Computed values

Within DFT-PBEsol, the rutile polymorph of TiO2 ((001) epilayer, in-plane strain ε∥ = 0%, space group I212121, rutile prototype axes a ≤ b) (remark: the same calculation in r2SCAN+rVV10 missed its lab check; its symmetry isn't settled; r2SCAN+rVV10 missed a lab check of how strain shifts anatase's soft mode; undoped rutile TiO2 comes out much too soft) is found to have a soft-mode frequency along the a axis of 105 1/cm, a b-axis soft-mode frequency of 105 1/cm, a soft-mode frequency ωs in the c direction of 74 1/cm, a ratio of the soft-mode dielectric strength to the ionic permittivity along a of 0.49, a relative weight of the soft mode in the phonon part of the permittivity (E ∥ b) of 0.49 and a soft-mode fraction of the ionic dielectric constant along c of 0.99.
Within r2SCAN+rVV10, rock-salt MgO with 1 Be for Mg in 16 formula units ((111) film at +1% biaxial strain, space group Cm, pseudocubic axes a ≤ b ≤ c) (remark: this method missed its lab check; r2SCAN+rVV10 missed a lab check of how strain shifts anatase's soft mode) is found to have a soft-mode frequency along the a axis of 380 1/cm, a b-axis soft-mode frequency of 380 1/cm, a soft-mode frequency ωs in the c direction of 380 1/cm, a ratio of the soft-mode dielectric strength to the ionic permittivity along a of 0.14, a relative weight of the soft mode in the phonon part of the permittivity (E ∥ b) of 0.13 and a soft-mode fraction of the ionic dielectric constant along c of 0.13.
Ruddlesden-Popper Sr2TiO4 with 1 La for Sr and 1 Sc for Ti in 4 formula units (lowest arrangement found, stress-free, space group P1, the ideal Ruddlesden-Popper cell's axes a ≤ b) was studied in DFT-PBEsol (remark: the same calculation in r2SCAN+rVV10 missed its lab check; the cell is polar, so this may be a frozen ferroelectric's response), where its soft-mode frequency along the a axis equals 67 1/cm, its b-axis soft-mode frequency equals 65 1/cm, its soft-mode frequency ωs in the c direction equals 210 1/cm, its ratio of the soft-mode dielectric strength to the ionic permittivity along a equals 0.16, its relative weight of the soft mode in the phonon part of the permittivity (E ∥ b) equals 0.22 and its soft-mode fraction of the ionic dielectric constant along c equals 0.17.
a superlattice of alternating rutile TiO2 and SnO2 layers in the (100) orientation (fully relaxed P2/m cell, 3/1 cation-plane repeat, ideal rutile coordinate system) was studied in DFT (LDA) (remark: the same calculation in r2SCAN+rVV10 missed its lab check; functionals disagree on whether it's polar; undoped rutile TiO2 comes out much too soft), where its soft-mode frequency along the a axis equals 214 1/cm, its b-axis soft-mode frequency equals 195 1/cm, its soft-mode frequency ωs in the c direction equals 33 1/cm, its ratio of the soft-mode dielectric strength to the ionic permittivity along a equals 0.57, its relative weight of the soft mode in the phonon part of the permittivity (E ∥ b) equals 0.78 and its soft-mode fraction of the ionic dielectric constant along c equals 0.97.
Within DFT-PBEsol, neodymium- and tantalum-doped TiO2 anatase (1 Nd and 1 Ta in place of titanium in 8 formula units) (lowest-energy config. found, stress σ = 0, s.g. P1, ideal anatase axes a ≤ b) (remark: the same calculation in r2SCAN+rVV10 missed its lab check; the cell is polar, so this may be a frozen ferroelectric's response) is found to have a soft-mode frequency along the a axis of 126 1/cm, a b-axis soft-mode frequency of 239 1/cm, a soft-mode frequency ωs in the c direction of 352 1/cm, a ratio of the soft-mode dielectric strength to the ionic permittivity along a of 0.14, a relative weight of the soft mode in the phonon part of the permittivity (E ∥ b) of 0.14 and a soft-mode fraction of the ionic dielectric constant along c of 0.13.
the Ruddlesden-Popper phase Sr2TiO4 with 2 La-for-Sr and 2 Al-for-Ti substitutions per 4 formula units (lowest arrangement found, stress-free, space group Pmma, the ideal Ruddlesden-Popper cell's axes a ≤ b) was studied in DFT (LDA) (remark: the same calculation in r2SCAN+rVV10 missed its lab check), where its soft-mode frequency along the a axis equals 89 1/cm, its b-axis soft-mode frequency equals 89 1/cm, its soft-mode frequency ωs in the c direction equals 236 1/cm, its ratio of the soft-mode dielectric strength to the ionic permittivity along a equals 0.18, its relative weight of the soft mode in the phonon part of the permittivity (E ∥ b) equals 0.18 and its soft-mode fraction of the ionic dielectric constant along c equals 0.28.
Within r2SCAN+rVV10, a superlattice of alternating (001) layers of perovskite SrTiO3 and CaHfO3 (1 and 1 cation planes in turn, stress-free, space group Pc, pseudocubic axes a ≤ b) (remark: this method missed its lab check; the cell is polar, so this may be a frozen ferroelectric's response; omits the quantum motion that keeps real SrTiO3 non-polar) is found to have a soft-mode frequency along the a axis of 102 1/cm, a b-axis soft-mode frequency of 102 1/cm, a soft-mode frequency ωs in the c direction of 73 1/cm, a ratio of the soft-mode dielectric strength to the ionic permittivity along a of 0.10, a relative weight of the soft mode in the phonon part of the permittivity (E ∥ b) of 0.10 and a soft-mode fraction of the ionic dielectric constant along c of 0.29.
perovskite-phase SrTiO3 with 1 aluminum substituted for titanium and 1 hydrogen interstitial for every 4 formula units (most favorable arrangement found, cell and ions relaxed, space group P1, referred to pseudo-cubic axes a ≤ b ≤ c) was studied in DFT (LDA) (remark: the same calculation in r2SCAN+rVV10 missed its lab check; the cell is polar, so this may be a frozen ferroelectric's response; omits the quantum motion that keeps real SrTiO3 non-polar), where its soft-mode frequency along the a axis equals 118 1/cm, its b-axis soft-mode frequency equals 78 1/cm, its soft-mode frequency ωs in the c direction equals 126 1/cm, its ratio of the soft-mode dielectric strength to the ionic permittivity along a equals 0.10, its relative weight of the soft mode in the phonon part of the permittivity (E ∥ b) equals 0.82 and its soft-mode fraction of the ionic dielectric constant along c equals 0.17.
Within DFT (LDA), BaZrO3 (perovskite) ((110) epilayer with 0% biaxial strain, sp. gr. C2/m, pseudocubic a ≤ b) (remark: the same calculation in r2SCAN+rVV10 missed its lab check; its symmetry isn't settled; r2SCAN+rVV10 missed a lab check of how strain shifts anatase's soft mode) is found to have a soft-mode frequency along the a axis of 111 1/cm, a b-axis soft-mode frequency of 123 1/cm, a soft-mode frequency ωs in the c direction of 109 1/cm, a ratio of the soft-mode dielectric strength to the ionic permittivity along a of 0.56, a relative weight of the soft mode in the phonon part of the permittivity (E ∥ b) of 0.46 and a soft-mode fraction of the ionic dielectric constant along c of 0.58.
a superlattice of alternating (001) layers of perovskite SrTiO3 and SrHfO3 (1 and 1 cation planes in turn, stress-free, space group Pc, pseudocubic axes a ≤ b) was studied in r2SCAN+rVV10 (remark: this method missed its lab check; the cell is polar, so this may be a frozen ferroelectric's response; its symmetry isn't settled; omits the quantum motion that keeps real SrTiO3 non-polar), where its soft-mode frequency along the a axis equals 22 1/cm, its b-axis soft-mode frequency equals 22 1/cm, its soft-mode frequency ωs in the c direction equals 195 1/cm, its ratio of the soft-mode dielectric strength to the ionic permittivity along a equals 0.13, its relative weight of the soft mode in the phonon part of the permittivity (E ∥ b) equals 0.13 and its soft-mode fraction of the ionic dielectric constant along c equals 0.66.
the rutile polymorph of TiO2 ((111) thin film with 50% of the strain needed to lattice-match IrO2, C2/m structure, referred to ideal rutile axes a ≤ b) was studied in r2SCAN+rVV10 (remark: this method missed its lab check; its symmetry isn't settled; r2SCAN+rVV10 missed a lab check of how strain shifts anatase's soft mode; undoped rutile TiO2 comes out much too soft), where its soft-mode frequency along the a axis equals 70 1/cm, its b-axis soft-mode frequency equals 70 1/cm, its soft-mode frequency ωs in the c direction equals 70 1/cm, its ratio of the soft-mode dielectric strength to the ionic permittivity along a equals 0.11, its relative weight of the soft mode in the phonon part of the permittivity (E ∥ b) equals 0.11 and its soft-mode fraction of the ionic dielectric constant along c equals 0.51.
Within DFT-PBEsol, Ruddlesden-Popper Sr2TiO4 ((001) film at +1% biaxial strain, space group I4/mmm, the ideal Ruddlesden-Popper cell's axes a ≤ b) (remark: the same calculation in r2SCAN+rVV10 missed its lab check; r2SCAN+rVV10 missed a lab check of how strain shifts anatase's soft mode) is found to have a soft-mode frequency along the a axis of 84 1/cm, a b-axis soft-mode frequency of 84 1/cm, a soft-mode frequency ωs in the c direction of 212 1/cm, a ratio of the soft-mode dielectric strength to the ionic permittivity along a of 0.94, a relative weight of the soft mode in the phonon part of the permittivity (E ∥ b) of 0.94 and a soft-mode fraction of the ionic dielectric constant along c of 0.32.
Within DFT-PBEsol, anatase TiO2:Zr (1 Zr_Ti per 8 f.u.) ((001) film at -2% biaxial strain, space group P2, the ideal anatase cell's axes a ≤ b) (remark: the same calculation in r2SCAN+rVV10 missed its lab check; its symmetry isn't settled; r2SCAN+rVV10 missed a lab check of how strain shifts anatase's soft mode) is found to have a soft-mode frequency along the a axis of 252 1/cm, a b-axis soft-mode frequency of 252 1/cm, a soft-mode frequency ωs in the c direction of 287 1/cm, a ratio of the soft-mode dielectric strength to the ionic permittivity along a of 0.24, a relative weight of the soft mode in the phonon part of the permittivity (E ∥ b) of 0.24 and a soft-mode fraction of the ionic dielectric constant along c of 0.45.
Within r2SCAN+rVV10, Ba3Zr2O7 (Ruddlesden-Popper) (stress-free I4/mmm crystal, undistorted RP cell directions, a no longer than b) (remark: this method missed its lab check; functionals give different space groups) is found to have a soft-mode frequency along the a axis of 112 1/cm, a b-axis soft-mode frequency of 112 1/cm, a soft-mode frequency ωs in the c direction of 145 1/cm, a ratio of the soft-mode dielectric strength to the ionic permittivity along a of 0.30, a relative weight of the soft mode in the phonon part of the permittivity (E ∥ b) of 0.30 and a soft-mode fraction of the ionic dielectric constant along c of 0.38.
Within DFT-PBEsol, perovskite SrTiO3 ((111) film clamped to the lattice of CaRuO3, space group P-1, pseudocubic axes a ≤ b ≤ c) (remark: the same calculation in r2SCAN+rVV10 missed its lab check; r2SCAN+rVV10 missed a lab check of how strain shifts anatase's soft mode; omits the quantum motion that keeps real SrTiO3 non-polar) is found to have a soft-mode frequency along the a axis of 59 1/cm, a b-axis soft-mode frequency of 59 1/cm, a soft-mode frequency ωs in the c direction of 59 1/cm, a ratio of the soft-mode dielectric strength to the ionic permittivity along a of 0.75, a relative weight of the soft mode in the phonon part of the permittivity (E ∥ b) of 0.59 and a soft-mode fraction of the ionic dielectric constant along c of 0.26.
Ruddlesden-Popper Sr3Ti2O7 ((001) film at -0.5% biaxial strain, space group I4/mmm, the ideal Ruddlesden-Popper cell's axes a ≤ b) was studied in DFT-PBEsol (remark: the same calculation in r2SCAN+rVV10 missed its lab check; r2SCAN+rVV10 missed a lab check of how strain shifts anatase's soft mode), where its soft-mode frequency along the a axis equals 96 1/cm, its b-axis soft-mode frequency equals 96 1/cm, its soft-mode frequency ωs in the c direction equals 189 1/cm, its ratio of the soft-mode dielectric strength to the ionic permittivity along a equals 0.11, its relative weight of the soft mode in the phonon part of the permittivity (E ∥ b) equals 0.11 and its soft-mode fraction of the ionic dielectric constant along c equals 0.36.
Within r2SCAN+rVV10, the rutile polymorph of TiO2 ((110) film strained 50% of the way to the lattice of MoO2, space group Imma, the ideal rutile cell's axes a ≤ b) (remark: this method missed its lab check; r2SCAN+rVV10 missed a lab check of how strain shifts anatase's soft mode; undoped rutile TiO2 comes out much too soft) is found to have a soft-mode frequency along the a axis of 118 1/cm, a b-axis soft-mode frequency of 118 1/cm, a soft-mode frequency ωs in the c direction of 116 1/cm, a ratio of the soft-mode dielectric strength to the ionic permittivity along a of 0.18, a relative weight of the soft mode in the phonon part of the permittivity (E ∥ b) of 0.18 and a soft-mode fraction of the ionic dielectric constant along c of 0.20.
rutile TiO2 codoped with 1 Be_Ti and 1 W_Ti per 8 f.u. (minimum-energy configuration among those examined, no residual stress, sp. gr. P1, rutile parent-cell axes (a ≤ b)) was studied in DFT (LDA) (remark: the same calculation in r2SCAN+rVV10 missed its lab check; the rutile cell is partly reconstructed; the cell is polar, so this may be a frozen ferroelectric's response; undoped rutile TiO2 comes out much too soft), where its soft-mode frequency along the a axis equals 206 1/cm, its b-axis soft-mode frequency equals 139 1/cm, its soft-mode frequency ωs in the c direction equals 264 1/cm, its ratio of the soft-mode dielectric strength to the ionic permittivity along a equals 0.14, its relative weight of the soft mode in the phonon part of the permittivity (E ∥ b) equals 0.43 and its soft-mode fraction of the ionic dielectric constant along c equals 0.17.
Within DFT-PBEsol, Mg-substituted rutile TiO2 (8-f.u. supercell, 1 Mg_Ti, 1 oxygen vacancy) (lowest-energy arrangement considered, -2% biaxial epitaxial strain, (110) film, space group Cm, No. 8, ideal rutile axes ordered a ≤ b) (remark: the same calculation in r2SCAN+rVV10 missed its lab check; for one orientation of the dopants; the cell is polar, so this may be a frozen ferroelectric's response; r2SCAN+rVV10 missed a lab check of how strain shifts anatase's soft mode; undoped rutile TiO2 comes out much too soft) is found to have a soft-mode frequency along the a axis of 87 1/cm, a b-axis soft-mode frequency of 87 1/cm, a soft-mode frequency ωs in the c direction of 158 1/cm, a ratio of the soft-mode dielectric strength to the ionic permittivity along a of 0.39, a relative weight of the soft mode in the phonon part of the permittivity (E ∥ b) of 0.39 and a soft-mode fraction of the ionic dielectric constant along c of 0.17.
Within DFT-PBEsol, perovskite BaTiO3 ((001) film at -1% biaxial strain, space group Cm, pseudocubic axes a ≤ b) (remark: the same calculation in r2SCAN+rVV10 missed its lab check; functionals give different space groups; the cell is polar, so this may be a frozen ferroelectric's response; r2SCAN+rVV10 missed a lab check of how strain shifts anatase's soft mode) is found to have a soft-mode frequency along the a axis of 123 1/cm, a b-axis soft-mode frequency of 123 1/cm, a soft-mode frequency ωs in the c direction of 145 1/cm, a ratio of the soft-mode dielectric strength to the ionic permittivity along a of 0.59, a relative weight of the soft mode in the phonon part of the permittivity (E ∥ b) of 0.61 and a soft-mode fraction of the ionic dielectric constant along c of 0.21.
Within DFT-PBEsol, rutile TiO2 with 6 Ti replaced by Ge in a supercell of 8 formula units (one special quasirandom structure, stress-free, Imm2 symmetry, parent rutile axes with a ≤ b) (remark: the same calculation in r2SCAN+rVV10 missed its lab check; undoped rutile TiO2 comes out much too soft) is found to have a soft-mode frequency along the a axis of 30 1/cm, a b-axis soft-mode frequency of 30 1/cm, a soft-mode frequency ωs in the c direction of 412 1/cm, a ratio of the soft-mode dielectric strength to the ionic permittivity along a of 0.84, a relative weight of the soft mode in the phonon part of the permittivity (E ∥ b) of 0.84 and a soft-mode fraction of the ionic dielectric constant along c of 0.89.
Within DFT-PBEsol, Ruddlesden-Popper Sr3Ti2O7 with 2 Ti replaced by Zr per 2 formula units (lowest arrangement found, stress-free, space group P21, the ideal Ruddlesden-Popper cell's axes a ≤ b) (remark: the same calculation in r2SCAN+rVV10 missed its lab check; functionals disagree on whether it's polar) is found to have a soft-mode frequency along the a axis of 59 1/cm, a b-axis soft-mode frequency of 59 1/cm, a soft-mode frequency ωs in the c direction of 140 1/cm, a ratio of the soft-mode dielectric strength to the ionic permittivity along a of 0.17, a relative weight of the soft mode in the phonon part of the permittivity (E ∥ b) of 0.17 and a soft-mode fraction of the ionic dielectric constant along c of 0.11.
(Al, F) co-doped rutile TiO2 with 1 Al replacing Ti and 1 F replacing O in 8 formula units (space group Cm, lowest-energy configuration sampled, fully relaxed at zero pressure, a ≤ b in the parent rutile frame) was studied in DFT-PBEsol (remark: the same calculation in r2SCAN+rVV10 missed its lab check; the cell is polar, so this may be a frozen ferroelectric's response; undoped rutile TiO2 comes out much too soft), where its soft-mode frequency along the a axis equals 91 1/cm, its b-axis soft-mode frequency equals 91 1/cm, its soft-mode frequency ωs in the c direction equals 91 1/cm, its ratio of the soft-mode dielectric strength to the ionic permittivity along a equals 0.12, its relative weight of the soft mode in the phonon part of the permittivity (E ∥ b) equals 0.12 and its soft-mode fraction of the ionic dielectric constant along c equals 0.12.
Within DFT-PBEsol, Y-substituted rutile TiO2 (8-f.u. supercell, 2 Y_Ti, 1 oxygen vacancy) (film orientation: (001), biaxial strain: -2%, configuration: lowest-energy found, space group: Imm2, axes: ideal rutile (a ≤ b)) (remark: the same calculation in r2SCAN+rVV10 missed its lab check; r2SCAN+rVV10 missed a lab check of how strain shifts anatase's soft mode; undoped rutile TiO2 comes out much too soft) is found to have a soft-mode frequency along the a axis of 44 1/cm, a b-axis soft-mode frequency of 44 1/cm, a soft-mode frequency ωs in the c direction of 69 1/cm, a ratio of the soft-mode dielectric strength to the ionic permittivity along a of 0.27, a relative weight of the soft mode in the phonon part of the permittivity (E ∥ b) of 0.27 and a soft-mode fraction of the ionic dielectric constant along c of 0.29.
Within r2SCAN+rVV10, Al/Nb-substituted SrHfO3 in the perovskite structure (1 Hf-site Al and 1 Hf-site Nb per 8 f.u.) (stress-free P-1 structure, most stable ordering found, pseudocubic frame with a ≤ b ≤ c) (remark: this method missed its lab check) is found to have a soft-mode frequency along the a axis of 73 1/cm, a b-axis soft-mode frequency of 73 1/cm, a soft-mode frequency ωs in the c direction of 73 1/cm, a ratio of the soft-mode dielectric strength to the ionic permittivity along a of 0.13, a relative weight of the soft mode in the phonon part of the permittivity (E ∥ b) of 0.26 and a soft-mode fraction of the ionic dielectric constant along c of 0.14.
Within r2SCAN+rVV10, a (100) superlattice of rutile TiO2 and SiO2 (5 and 1 cation planes in turn, stress-free, space group P2/m, the ideal rutile cell's axes) (remark: this method missed its lab check; undoped rutile TiO2 comes out much too soft) is found to have a soft-mode frequency along the a axis of 156 1/cm, a b-axis soft-mode frequency of 156 1/cm, a soft-mode frequency ωs in the c direction of 144 1/cm, a ratio of the soft-mode dielectric strength to the ionic permittivity along a of 0.25, a relative weight of the soft mode in the phonon part of the permittivity (E ∥ b) of 0.15 and a soft-mode fraction of the ionic dielectric constant along c of 0.60.
rutile TiO2 with 1 Ti replaced by Zr in a supercell of 8 formula units ((101)-oriented film, in-plane lattice fixed to that of SnO2, space group P1, axes as in undistorted rutile) was studied in DFT-PBEsol (remark: the same calculation in r2SCAN+rVV10 missed its lab check; for one orientation of the dopants; the cell is polar, so this may be a frozen ferroelectric's response; r2SCAN+rVV10 missed a lab check of how strain shifts anatase's soft mode; undoped rutile TiO2 comes out much too soft), where its soft-mode frequency along the a axis equals 77 1/cm, its b-axis soft-mode frequency equals 107 1/cm, its soft-mode frequency ωs in the c direction equals 94 1/cm, its ratio of the soft-mode dielectric strength to the ionic permittivity along a equals 0.11, its relative weight of the soft mode in the phonon part of the permittivity (E ∥ b) equals 0.33 and its soft-mode fraction of the ionic dielectric constant along c equals 0.29.
Within DFT (LDA), CaTiO3 perovskite containing 1 titanium vacancy and 2 oxygen vacancies per 8 formula units (most favorable arrangement found, cell and ions relaxed, space group P1, referred to pseudo-cubic axes a ≤ b ≤ c) (remark: the same calculation in r2SCAN+rVV10 missed its lab check; the cell is polar, so this may be a frozen ferroelectric's response) is found to have a soft-mode frequency along the a axis of 90 1/cm, a b-axis soft-mode frequency of 136 1/cm, a soft-mode frequency ωs in the c direction of 124 1/cm, a ratio of the soft-mode dielectric strength to the ionic permittivity along a of 0.16, a relative weight of the soft mode in the phonon part of the permittivity (E ∥ b) of 0.22 and a soft-mode fraction of the ionic dielectric constant along c of 0.10.
TiO2 in its anatase form ((001) film strained 50% of the way to the lattice of CaRuO3, space group I41/amd, the ideal anatase cell's axes a ≤ b) was studied in DFT-PBEsol (remark: the same calculation in r2SCAN+rVV10 missed its lab check; r2SCAN+rVV10 missed a lab check of how strain shifts anatase's soft mode), where its soft-mode frequency along the a axis equals 214 1/cm, its b-axis soft-mode frequency equals 214 1/cm, its soft-mode frequency ωs in the c direction equals 330 1/cm, its ratio of the soft-mode dielectric strength to the ionic permittivity along a equals 0.87, its relative weight of the soft mode in the phonon part of the permittivity (E ∥ b) equals 0.87 and its soft-mode fraction of the ionic dielectric constant along c equals 1.
Within DFT (LDA), a superlattice of alternating rutile TiO2 and GeO2 layers in the (001) orientation (7 + 1 cation planes per period, relaxed to zero stress, C2/m, axes of the ideal rutile cell chosen so that a ≤ b) (remark: the same calculation in r2SCAN+rVV10 missed its lab check; undoped rutile TiO2 comes out much too soft) is found to have a soft-mode frequency along the a axis of 60 1/cm, a b-axis soft-mode frequency of 60 1/cm, a soft-mode frequency ωs in the c direction of 109 1/cm, a ratio of the soft-mode dielectric strength to the ionic permittivity along a of 0.16, a relative weight of the soft mode in the phonon part of the permittivity (E ∥ b) of 0.16 and a soft-mode fraction of the ionic dielectric constant along c of 0.48.
Within DFT (LDA), a superlattice of alternating rutile TiO2 and SiO2 layers in the (110) orientation (3 and 1 cation planes in turn, stress-free, space group Pmmm, the ideal rutile cell's axes a ≤ b) (remark: the same calculation in r2SCAN+rVV10 missed its lab check; functionals give different space groups; undoped rutile TiO2 comes out much too soft) is found to have a soft-mode frequency along the a axis of 43 1/cm, a b-axis soft-mode frequency of 43 1/cm, a soft-mode frequency ωs in the c direction of 57 1/cm, a ratio of the soft-mode dielectric strength to the ionic permittivity along a of 0.43, a relative weight of the soft mode in the phonon part of the permittivity (E ∥ b) of 0.43 and a soft-mode fraction of the ionic dielectric constant along c of 0.66.
Within DFT-PBEsol, Ca2HfO4 (Ruddlesden-Popper) ((001) film, in-plane strain εxx = εyy = +2%, space group Pbca, ideal RP cell frame with a ≤ b) (remark: the same calculation in r2SCAN+rVV10 missed its lab check; r2SCAN+rVV10 missed a lab check of how strain shifts anatase's soft mode) is found to have a soft-mode frequency along the a axis of 198 1/cm, a b-axis soft-mode frequency of 198 1/cm, a soft-mode frequency ωs in the c direction of 175 1/cm, a ratio of the soft-mode dielectric strength to the ionic permittivity along a of 0.11, a relative weight of the soft mode in the phonon part of the permittivity (E ∥ b) of 0.11 and a soft-mode fraction of the ionic dielectric constant along c of 0.22.